Computed values

Formula & Space group & Case & Method & Refractive index at 213 nm on HSE06's bands & Birefringence at 213 nm on HSE06's bands \\
\hline
Si2BP & I-42d & wavelength: 213 & DFT-HSE06 & 3.12 & 0.028 \\